Relaxed structures from a DFT study of interstitial O near the interface of amorphous HfO2 on amorphous InGaZnO4

They can include metastable forms and reference structures, such as a clean host or a free molecule. Learned potentials proposed many of the starting structures, and made any amorphous part.

A periodic cell (Ga20Hf40In20O161Zn20), relaxed in r2SCAN:
261
Lattice="11 0 0 0 11 0 0 0 26.3517" pbc="T T T"
O 7.951 1.05 0.055
O 6.069 8.384 0.102
In 1.72 9.285 0.229
O 4.377 5.692 0.444
O 5.215 0.086 0.471
O 3.445 8.253 0.65
Ga 0.828 4.29 0.71
In 9.659 2.006 0.937
O 10.358 5.533 0.905
Zn 5.232 2.013 1.016
O 0.215 7.921 1.152
O 7.665 9.76 1.509
Zn 6.969 7.427 1.565
O 7.174 5.364 1.681
In 4.872 9.54 1.797
In 1.919 0.998 1.889
In 9.714 9.514 1.874
O 0.767 10.254 1.863
Zn 7.274 0.576 2.039
O 0.708 2.763 1.956
O 1.826 5.306 1.994
O 3.655 2.137 2.217
In 3.636 6.577 2.197
Ga 8.98 5.455 2.252
O 8.777 7.406 2.281
O 6.61 2.376 2.398
Ga 0.661 6.727 2.501
O 9.279 0.779 2.663
O 9.225 3.613 2.677
O 5.365 7.716 2.773
O 3.232 10.412 2.828
Zn 2.962 3.761 2.909
Zn 6.191 4.175 2.927
O 2.007 7.787 3.132
O 5.867 10.82 3.389
O 4.51 4.87 3.48
Ga 1.652 9.587 3.577
Zn 4.257 0.905 3.716
O 10.457 5.899 3.657
In 0.105 3.804 3.789
Zn 8.134 2.413 3.863
O 10.329 9.25 3.937
O 1.241 0.588 4.092
O 7.661 5.961 4.516
In 9.12 7.571 4.516
In 10.208 0.342 4.604
O 1.992 3.971 4.59
In 5.784 7.166 4.749
Ga 6.848 10.359 4.844
O 6.767 3.26 5.038
O 3.672 6.803 4.972
O 7.294 8.627 4.992
O 8.176 0.668 5.224
O 10.22 2.599 5.209
O 3.746 1.71 5.388
O 2.074 9.413 5.438
In 3.644 4.79 5.565
Ga 7.266 4.799 5.892
In 2.026 0.611 6.09
Zn 5.427 2.15 6.071
Ga 3.004 7.997 6.149
O 5.979 0.076 6.324
O 5.644 5.593 6.326
O 9.92 7.505 6.472
O 10.97 10.728 6.504
O 4.762 8.461 6.724
Zn 0.389 8.788 6.773
Ga 10.641 3.046 6.948
Ga 7.738 0.972 7.083
O 0.077 4.76 7.437
O 8.341 4.889 7.39
O 1.819 7.431 7.42
Ga 4.879 10.136 7.475
O 1.003 1.913 7.615
O 3.274 4.482 7.586
Ga 9.766 6.093 7.59
O 6.465 2.242 7.702
Zn 5.566 6.954 7.731
O 3.142 10.719 7.71
O 9.191 2.163 7.765
Zn 1.739 5.607 8.108
O 8.46 10.586 8.062
In 10.399 0.39 8.447
O 7.202 7.263 8.694
O 0.593 9.543 8.841
In 7.8 3.465 8.922
O 5.751 10.412 9.045
Zn 2.031 2.271 9.167
Ga 4.2 4.528 9.267
O 4.505 6.436 9.255
O 10.258 6.683 9.327
In 7.558 9.188 9.261
Ga 2.375 9.997 9.262
Zn 5.498 1.386 9.438
O 3.937 2.67 9.555
O 6.096 4.474 10.005
O 3.645 8.903 9.999
O 2.391 5.395 10.108
Ga 10.895 8.341 10.076
O 2.157 0.467 10.294
O 7.169 1.964 10.276
O 10.085 0.938 10.412
Ga 3.147 7.14 10.536
O 9.033 3.973 10.569
In 6.322 6.592 10.56
O 9.27 9.04 10.605
Ga 9.63 5.699 10.775
O 1.343 2.752 10.949
O 1.393 7.912 11.071
O 6.483 8.771 11.091
Ga 4.914 9.838 11.11
O 5.064 0.666 11.312
In 8.3 0.649 11.358
Zn 0.645 0.634 11.56
In 3.394 1.837 11.581
Ga 1.701 4.409 11.637
O 8.178 6.432 11.618
Zn 6.731 3.334 11.698
O 0.001 5.224 11.901
O 4.533 6.75 11.872
O 3.496 3.922 12.132
In 9.85 3.234 12.435
In 8.569 8.45 12.551
O 0.286 9.97 12.561
O 4.218 9.418 12.79
O 7.917 2.174 12.878
Ga 4.447 5.238 12.89
Ga 1.057 8.346 12.961
O 8.056 10.506 13.023
O 6.171 4.533 13.131
O 10.78 1.576 13.199
O 2.655 1.03 13.343
O 10.388 7.499 13.342
O 2.012 6.719 13.449
Zn 5.509 8.261 13.496
O 1.191 3.937 13.586
Zn 7.75 5.785 13.682
O 7.205 7.62 13.836
O 9.392 4.611 13.967
Zn 10.277 10.732 13.952
Hf 0.224 5.74 14.113
Zn 3.275 10.331 14.166
Hf 1.435 2.145 14.468
Hf 7.411 0.986 14.617
O 4.251 5.543 14.715
O 1.839 8.88 14.747
O 5.644 2.28 15.069
Hf 2.976 7.164 15.277
O 4.699 8.238 15.329
Hf 5.66 4.259 15.4
O 8.964 10.903 15.376
O 0.672 0.343 15.512
O 7.343 5.207 15.633
O 8.424 2.381 15.695
O 6.08 10.856 15.722
O 1.641 5.68 15.828
O 2.879 2.646 15.853
O 0.094 2.826 15.927
O 10.188 6.046 15.886
O 3.342 10.751 16.074
Hf 9.179 4.295 16.172
Hf 4.513 1.29 16.528
Hf 9.996 1.19 16.551
Hf 1.304 9.775 16.73
Hf 5.818 9.072 16.783
O 7.499 8.087 16.927
O 10.785 8.302 17.117
O 2.38 7.888 17.152
O 5.383 4.321 17.337
Hf 0.575 6.45 17.427
Hf 1.764 3.4 17.485
O 10.881 4.388 17.635
O 10.48 10.653 17.81
O 8.298 4.67 17.934
O 5.075 7.444 17.925
O 5.852 1.51 18.031
Hf 9.029 8.799 18.128
Hf 6.729 6.154 18.165
O 9.326 2.036 18.264
O 3.466 2.312 18.27
O 2.242 10.306 18.378
O 5.089 9.964 18.525
O 7.947 10.456 18.539
O 2.1 5.197 18.556
O 1.026 2.055 18.692
Hf 3.521 8.543 19.041
Hf 5.209 3.25 19.152
O 8.112 7.236 19.2
Hf 9.814 3.833 19.274
O 10.578 6.199 19.305
Hf 9.651 0.477 19.625
Hf 6.315 0.292 19.726
Hf 2.547 0.88 19.708
O 5.819 5.331 19.703
O 1.653 7.841 19.74
O 9.971 9.027 19.954
O 6.837 2.532 20.16
O 4.555 1.298 20.371
Hf 1.382 5.851 20.369
O 8.595 4.817 20.501
O 0.48 0.227 20.585
O 9.663 2.274 20.719
O 0.391 4.124 20.716
O 4.26 7.614 20.669
O 3.019 9.948 20.66
O 4.157 3.844 20.793
O 8.107 0.201 20.93
Hf 9.244 6.695 20.911
Hf 0.706 9.206 21.089
O 2.256 2.013 21.423
O 6.013 9.904 21.392
Hf 4.677 5.725 21.596
Hf 7.577 3.532 21.732
O 0.135 7.041 21.786
Hf 0.349 2.346 21.858
O 7.879 7.803 21.858
O 2.539 5.961 22.003
Hf 4.284 9.261 22.231
Hf 4.139 2.34 22.325
O 6.512 5.183 22.279
Hf 7.905 9.77 22.392
O 9.981 9.481 22.518
O 2.134 8.601 22.686
O 4.162 0.258 22.835
O 8.952 5.594 22.847
O 6.21 2.429 22.89
O 1.53 9.927 22.964
O 5.097 7.375 23.086
O 8.823 2.817 23.187
O 4.147 4.278 23.223
O 0.422 0.95 23.41
O 0.472 3.487 23.517
Hf 1.464 6.818 23.53
Hf 7.245 6.695 23.562
O 8.581 0.067 24.015
O 7.25 8.745 24.105
O 3.234 2.087 24.286
Hf 9.669 4.384 24.33
Hf 10.525 10.322 24.285
Hf 7.423 1.915 24.515
O 4.015 9.273 24.481
O 6.179 0.28 24.574
O 0.083 5.917 24.681
O 2.947 6.315 24.724
Hf 4.168 0.237 24.87
O 5.88 5.834 24.89
O 0.621 8.456 24.891
Hf 1.192 2.041 24.967
Hf 3.976 4.33 25.194
O 8.479 6.347 25.247
Hf 4.59 7.415 25.301
O 8.144 3.62 25.463
O 5.502 3.066 25.779
Hf 7.339 9.992 25.773
O 10.882 0.678 25.901
O 10.684 3.252 25.91
Hf 10.132 7.222 25.914
O 9.353 9.212 25.876
O 2.216 3.673 26
O 2.425 0.334 26.111
Zn 6.776 4.746 26.247

A periodic cell (Ga20Hf40In20O161Zn20), relaxed in r2SCAN:
261
Lattice="11 0 0 0 11 0 0 0 26.3517" pbc="T T T"
O 7.854 1.039 0.049
O 6.094 8.376 0.087
O 4.428 5.682 0.434
O 5.163 0.079 0.472
In 1.816 9.368 0.55
Ga 0.905 4.384 0.718
O 3.515 8.248 0.685
In 9.469 2.231 0.863
O 10.442 5.674 0.948
Zn 5.226 2.024 0.985
O 0.114 8.079 1.151
Zn 6.979 7.482 1.585
O 7.585 9.801 1.55
O 7.196 5.436 1.699
In 1.874 1.124 1.932
In 4.898 9.576 1.851
In 9.654 9.594 1.871
O 0.668 10.425 1.92
O 0.816 2.938 2.034
O 1.876 5.436 1.978
Zn 7.257 0.629 2.067
O 3.677 2.183 2.213
In 3.674 6.603 2.2
O 6.637 2.46 2.317
Ga 9.005 5.559 2.258
Ga 0.63 6.812 2.438
O 8.756 7.486 2.364
O 9.242 3.715 2.649
O 9.228 0.935 2.661
O 5.38 7.755 2.802
O 3.17 10.454 2.779
Zn 2.937 3.806 2.905
Zn 6.184 4.226 2.903
O 1.961 7.927 3.038
O 5.831 10.889 3.42
O 4.509 4.901 3.477
Ga 1.573 9.676 3.627
Zn 4.202 0.944 3.715
O 10.48 5.988 3.671
Zn 8.152 2.483 3.828
In 0.1 3.907 3.821
O 10.317 9.348 3.951
O 1.236 0.666 4.136
In 9.121 7.642 4.545
In 10.187 0.431 4.607
O 1.997 4.032 4.605
O 7.668 6.015 4.556
In 5.791 7.209 4.775
O 3.655 6.854 4.933
Ga 6.834 10.409 4.86
O 6.771 3.288 5.017
O 7.285 8.683 5.014
O 8.164 0.702 5.247
O 10.191 2.676 5.208
O 3.737 1.74 5.4
O 2.059 9.458 5.457
In 3.644 4.841 5.564
Ga 7.259 4.823 5.893
In 2.018 0.663 6.127
Zn 5.429 2.18 6.06
Ga 2.991 8.028 6.137
O 5.963 0.108 6.344
O 5.629 5.619 6.324
O 9.908 7.555 6.501
O 10.957 10.778 6.513
O 4.752 8.479 6.724
Zn 0.382 8.832 6.794
Ga 10.62 3.088 6.957
Ga 7.728 0.998 7.099
O 0.064 4.801 7.435
O 8.331 4.908 7.396
O 1.817 7.455 7.413
Ga 4.869 10.153 7.483
O 0.99 1.962 7.622
O 3.273 4.517 7.587
Ga 9.745 6.127 7.6
O 6.455 2.275 7.702
Zn 5.551 6.972 7.741
O 3.135 10.739 7.722
O 9.184 2.188 7.775
Zn 1.733 5.632 8.105
O 8.448 10.616 8.084
In 10.389 0.418 8.457
O 7.201 7.271 8.687
O 0.581 9.554 8.846
In 7.788 3.484 8.93
O 5.74 10.419 9.056
Zn 2.008 2.297 9.183
Ga 4.19 4.54 9.27
O 4.508 6.448 9.268
O 10.25 6.694 9.34
In 7.555 9.195 9.261
Ga 2.365 10.005 9.266
Zn 5.492 1.404 9.443
O 3.924 2.681 9.554
O 6.089 4.478 10.016
O 3.634 8.908 9.995
O 2.396 5.402 10.117
Ga 10.887 8.352 10.085
O 2.139 0.477 10.292
O 7.171 1.962 10.275
O 10.089 0.946 10.424
Ga 3.149 7.146 10.548
O 9.021 3.975 10.582
In 6.327 6.593 10.561
O 9.26 9.05 10.609
Ga 9.628 5.699 10.784
O 1.328 2.769 10.959
O 1.388 7.908 11.073
O 6.477 8.768 11.087
Ga 4.916 9.848 11.092
O 5.053 0.676 11.31
In 8.302 0.644 11.361
Zn 0.643 0.596 11.574
In 3.381 1.839 11.579
O 8.178 6.437 11.622
Zn 6.756 3.328 11.707
Ga 1.702 4.421 11.651
O 10.995 5.22 11.909
O 4.541 6.743 11.886
O 3.489 3.914 12.147
In 9.871 3.217 12.431
In 8.573 8.441 12.558
O 0.257 9.928 12.555
O 4.221 9.408 12.766
O 7.926 2.159 12.885
Ga 4.465 5.22 12.887
Ga 1.047 8.309 12.963
O 8.047 10.492 13.021
O 6.19 4.523 13.141
O 10.762 1.536 13.194
O 2.619 0.991 13.311
O 2.006 6.667 13.43
O 10.379 7.473 13.367
Zn 5.506 8.238 13.464
O 1.157 3.897 13.586
Zn 7.763 5.781 13.719
O 7.205 7.611 13.843
O 9.381 4.581 13.979
Zn 10.27 10.698 13.958
Hf 0.211 5.708 14.127
Zn 3.273 10.304 14.138
Hf 1.415 2.101 14.459
Hf 7.416 0.952 14.616
O 4.256 5.496 14.716
O 1.847 8.836 14.72
O 5.647 2.239 15.045
Hf 2.986 7.114 15.252
O 4.706 8.197 15.302
Hf 5.673 4.216 15.389
O 8.961 10.858 15.385
O 0.661 0.294 15.507
O 8.419 2.333 15.724
O 7.345 5.185 15.682
O 6.083 10.807 15.7
O 2.872 2.599 15.825
O 1.638 5.638 15.811
O 0.075 2.769 15.921
O 10.188 5.992 15.911
O 3.336 10.717 16.036
Hf 9.192 4.237 16.194
Hf 4.515 1.242 16.499
Hf 9.995 1.129 16.577
Hf 5.854 9.009 16.747
Hf 1.312 9.716 16.7
O 7.527 8.01 16.906
O 2.409 7.831 17.118
O 10.813 8.238 17.104
O 5.375 4.256 17.319
Hf 0.599 6.391 17.433
Hf 1.765 3.328 17.464
O 10.884 4.311 17.645
O 10.49 10.577 17.816
O 5.1 7.375 17.885
O 5.85 1.446 18.002
O 8.312 4.579 17.966
Hf 6.762 6.082 18.124
Hf 9.051 8.723 18.119
O 3.469 2.252 18.239
O 9.334 1.947 18.311
O 2.264 10.238 18.331
O 2.122 5.118 18.527
O 5.103 9.893 18.483
O 7.965 10.364 18.527
O 1.027 1.954 18.64
Hf 3.562 8.466 18.986
Hf 5.216 3.191 19.126
O 8.13 7.152 19.18
Hf 9.83 3.755 19.303
O 10.595 6.101 19.302
Hf 9.676 0.383 19.647
Hf 6.303 0.231 19.703
Hf 2.556 0.812 19.661
O 5.858 5.264 19.682
O 1.678 7.744 19.657
O 10.006 8.891 19.951
O 6.843 2.48 20.122
O 4.556 1.238 20.346
Hf 1.401 5.737 20.346
O 0.538 0.141 20.588
O 8.666 4.758 20.568
O 4.275 7.555 20.632
O 2.987 9.888 20.599
O 0.441 4.005 20.704
O 9.694 2.173 20.774
O 4.183 3.795 20.77
O 8.073 0.169 20.872
Hf 9.276 6.689 20.903
Hf 0.836 9.087 21.017
O 2.278 1.976 21.36
O 5.96 9.902 21.394
Hf 4.707 5.684 21.564
Hf 7.523 3.502 21.707
O 0.192 6.996 21.72
O 7.893 7.823 21.823
Hf 0.396 2.223 21.857
O 2.579 5.861 21.95
Hf 4.187 9.184 22.242
Hf 4.126 2.292 22.302
O 6.551 5.181 22.275
Hf 7.861 9.775 22.346
O 9.972 9.683 22.475
O 2.129 8.601 22.572
O 4.005 0.189 22.831
O 6.157 2.368 22.839
O 9.005 5.705 22.884
O 5.133 7.36 23.064
O 4.193 4.232 23.187
O 8.666 2.941 23.277
O 0.614 0.815 23.442
Hf 1.56 6.864 23.428
O 0.387 3.377 23.515
Hf 7.28 6.726 23.547
O 8.438 0.198 23.959
O 7.306 8.771 24.107
O 0.124 8.518 24.248
O 3.249 2.094 24.29
Hf 10.271 10.545 24.322
Hf 9.694 4.427 24.355
O 4.024 9.228 24.486
O 6.083 0.304 24.58
Hf 7.257 2.013 24.584
O 0.151 5.918 24.647
O 3.049 6.225 24.648
Hf 4.09 0.198 24.863
O 5.946 5.828 24.874
Hf 1.193 2.08 25.004
Hf 4.003 4.329 25.15
O 1.255 8.228 25.164
O 8.535 6.352 25.292
Hf 4.604 7.384 25.3
O 5.59 3.049 25.71
O 8.261 3.587 25.669
Hf 10.193 7.289 25.828
Hf 7.248 10.023 25.786
O 10.742 0.873 25.886
O 9.332 9.328 25.917
O 10.762 3.388 25.954
O 2.28 3.669 26.023
O 2.355 0.374 26.142
Zn 6.846 4.819 26.262

A periodic cell (Ga20Hf40In20O161Zn20), relaxed in r2SCAN:
261
Lattice="11 0 0 0 11 0 0 0 26.3517" pbc="T T T"
O 7.971 1.077 0.043
O 6.121 8.307 0.141
In 1.79 9.354 0.104
O 4.371 5.66 0.447
O 5.368 0.114 0.555
Ga 0.821 4.32 0.711
O 3.45 8.25 0.714
O 10.376 5.594 0.896
In 9.648 2.054 0.962
Zn 5.293 2.078 1.106
O 0.283 7.948 1.07
O 7.682 9.764 1.563
O 7.225 5.45 1.744
Zn 7.043 7.557 1.683
In 4.863 9.557 1.811
In 9.765 9.562 1.847
O 0.821 10.273 1.795
In 1.939 1.031 1.895
O 0.713 2.785 1.949
Zn 7.277 0.592 2.043
O 1.841 5.317 1.996
O 3.687 2.157 2.248
In 3.662 6.587 2.232
Ga 9.035 5.506 2.289
O 8.864 7.467 2.332
O 6.696 2.444 2.386
Ga 0.679 6.763 2.446
O 9.299 0.797 2.665
O 9.26 3.652 2.685
O 5.381 7.755 2.819
O 3.242 10.434 2.842
Zn 2.984 3.792 2.899
Zn 6.241 4.23 2.941
O 2.008 7.792 3.154
O 5.88 10.868 3.41
O 4.54 4.882 3.481
Ga 1.64 9.593 3.558
Zn 4.249 0.908 3.749
O 10.503 5.927 3.651
In 0.146 3.836 3.792
Zn 8.181 2.45 3.887
O 10.421 9.291 3.917
O 1.259 0.618 4.081
O 7.704 6.005 4.547
In 9.182 7.617 4.527
In 10.233 0.373 4.603
O 2.029 3.978 4.595
In 5.823 7.214 4.788
Ga 6.878 10.395 4.843
O 6.792 3.292 5.043
O 3.704 6.815 4.966
O 7.349 8.671 4.992
O 8.205 0.701 5.232
O 10.236 2.632 5.205
O 3.765 1.725 5.416
O 2.094 9.437 5.43
In 3.678 4.805 5.564
Ga 7.295 4.829 5.903
In 2.042 0.622 6.087
Zn 5.453 2.175 6.072
Ga 3.022 8.016 6.126
O 6.008 0.097 6.332
O 5.669 5.614 6.334
O 9.955 7.529 6.484
O 10.989 10.745 6.503
O 4.79 8.477 6.706
Zn 0.426 8.808 6.781
Ga 10.658 3.063 6.949
Ga 7.757 0.987 7.091
O 0.103 4.777 7.431
O 8.367 4.904 7.403
O 1.857 7.447 7.416
Ga 4.899 10.152 7.467
O 1.019 1.927 7.612
O 3.302 4.494 7.585
Ga 9.792 6.107 7.592
O 6.484 2.26 7.707
Zn 5.564 6.969 7.742
O 3.159 10.721 7.708
O 9.212 2.177 7.768
Zn 1.768 5.621 8.098
O 8.477 10.599 8.068
In 10.416 0.401 8.446
O 7.208 7.273 8.694
O 0.607 9.545 8.842
In 7.814 3.473 8.927
O 5.761 10.418 9.045
Zn 2.04 2.277 9.168
Ga 4.214 4.53 9.27
O 4.516 6.44 9.264
O 10.271 6.689 9.333
In 7.57 9.197 9.26
Ga 2.391 9.998 9.257
Zn 5.51 1.392 9.441
O 3.947 2.672 9.558
O 6.106 4.476 10.013
O 3.654 8.904 10.002
O 2.403 5.396 10.111
Ga 10.904 8.348 10.08
O 2.164 0.467 10.29
O 7.185 1.961 10.275
O 10.1 0.935 10.412
Ga 3.155 7.142 10.541
O 9.044 3.973 10.574
In 6.333 6.597 10.561
O 9.277 9.043 10.607
Ga 9.639 5.7 10.776
O 1.348 2.753 10.947
O 1.4 7.907 11.077
O 6.493 8.774 11.091
Ga 4.924 9.842 11.111
O 5.072 0.67 11.313
In 8.316 0.645 11.359
Zn 0.655 0.61 11.561
In 3.397 1.832 11.581
Ga 1.703 4.409 11.637
O 8.185 6.431 11.616
Zn 6.744 3.325 11.701
O 0.004 5.223 11.906
O 4.541 6.75 11.88
O 3.494 3.915 12.14
In 9.861 3.226 12.436
In 8.571 8.442 12.55
O 0.28 9.949 12.559
O 4.226 9.418 12.787
O 7.924 2.164 12.88
Ga 4.452 5.232 12.883
Ga 1.051 8.325 12.964
O 8.066 10.498 13.023
O 6.176 4.525 13.134
O 10.773 1.551 13.188
O 2.644 1.003 13.328
O 10.382 7.484 13.357
O 2.002 6.69 13.451
Zn 5.503 8.244 13.49
O 1.171 3.913 13.579
Zn 7.754 5.781 13.695
O 7.202 7.609 13.83
Zn 10.27 10.714 13.949
O 9.377 4.596 13.971
Hf 0.211 5.718 14.124
Zn 3.274 10.311 14.167
Hf 1.424 2.119 14.454
Hf 7.415 0.966 14.616
O 4.243 5.517 14.711
O 1.837 8.857 14.739
O 5.644 2.254 15.048
Hf 2.966 7.128 15.274
O 4.684 8.216 15.316
Hf 5.656 4.232 15.376
O 8.969 10.887 15.382
O 0.669 0.316 15.519
O 8.422 2.359 15.7
O 7.323 5.204 15.659
O 6.084 10.838 15.722
O 2.87 2.623 15.832
O 1.622 5.643 15.829
O 0.082 2.806 15.904
O 10.172 6.018 15.898
O 3.36 10.725 16.075
Hf 9.165 4.271 16.185
Hf 4.507 1.278 16.513
Hf 10.001 1.169 16.564
Hf 1.273 9.722 16.714
Hf 5.786 9.061 16.776
O 7.459 8.059 16.899
O 2.362 7.851 17.131
O 10.765 8.263 17.117
O 5.35 4.274 17.309
Hf 0.565 6.413 17.443
Hf 1.734 3.361 17.456
O 10.845 4.334 17.637
O 10.429 10.599 17.818
O 8.265 4.623 17.947
O 5.038 7.419 17.91
O 5.816 1.476 18.042
Hf 6.695 6.114 18.114
Hf 8.985 8.758 18.106
O 9.285 2 18.268
O 3.435 2.288 18.257
O 2.207 10.246 18.357
O 2.065 5.146 18.546
O 5.066 9.93 18.541
O 7.907 10.403 18.55
O 0.989 1.949 18.585
Hf 3.507 8.507 19.036
Hf 5.179 3.233 19.131
O 8.055 7.182 19.163
Hf 9.773 3.807 19.293
O 10.533 6.116 19.299
Hf 9.6 0.449 19.608
Hf 2.508 0.848 19.655
O 5.791 5.299 19.669
O 1.618 7.769 19.674
Hf 6.249 0.249 19.756
O 9.899 8.85 19.957
O 6.795 2.539 20.166
O 4.513 1.292 20.383
Hf 1.327 5.767 20.371
O 8.595 4.804 20.547
O 0.443 0.161 20.568
O 2.995 9.968 20.623
O 9.647 2.211 20.717
O 4.089 3.863 20.745
O 0.387 4.02 20.698
O 4.229 7.617 20.679
O 8.054 0.169 20.905
Hf 9.196 6.732 20.889
Hf 0.69 9.119 21.005
O 2.208 1.989 21.353
O 5.907 9.964 21.488
Hf 4.622 5.74 21.555
Hf 7.471 3.579 21.735
O 0.099 6.969 21.746
O 7.818 7.85 21.84
Hf 0.312 2.244 21.856
O 2.508 5.924 21.974
Hf 4.064 2.377 22.264
O 6.456 5.26 22.251
Hf 4.076 9.294 22.31
Hf 7.828 9.799 22.396
O 1.977 8.643 22.49
O 10.042 9.526 22.52
O 6.124 2.423 22.878
O 8.874 5.674 22.88
O 3.987 0.265 22.995
O 8.733 2.882 23.173
O 4.154 4.313 23.165
O 5.016 7.475 23.157
O 0.567 0.819 23.415
Hf 1.501 6.941 23.448
O 0.355 3.411 23.504
Hf 7.186 6.757 23.561
O 8.571 0.157 23.949
O 7.318 8.762 24.137
O 3.114 2.267 24.178
Hf 9.623 4.427 24.31
Hf 10.397 10.395 24.323
O 6.229 0.257 24.544
Hf 7.374 1.949 24.522
O 3.192 9.026 24.479
O 0.044 6.005 24.583
O 2.91 6.231 24.708
O 0.562 8.587 24.832
O 5.819 5.8 24.863
O 4.508 9.518 24.88
Hf 4.289 0.681 24.984
Hf 1.148 2.083 24.963
Hf 3.939 4.331 25.132
O 8.435 6.383 25.302
O 8.026 3.695 25.438
Hf 4.516 7.399 25.359
O 5.26 2.643 25.606
Hf 7.271 9.984 25.825
O 10.875 0.735 25.91
O 10.627 3.319 25.913
Hf 10.151 7.281 25.867
O 9.314 9.263 25.913
O 2.191 3.682 26.004
O 2.511 0.466 26.123
Zn 6.989 5.118 26.236
